{"compound": "Cd-Y-Zn-Al compound CdY4Zn2Al", "space_group": "R-3m", "method": "DFT-PBEsol", "remark": "without LO-TO splitting", "ω_max(Γ) [cm-1]": 252}